When CoFe₃AlZr [No. 160] is calculated with DFT-PBEsol (remark: not the ground state), the mean atomic volume is 13 Å^3/atom.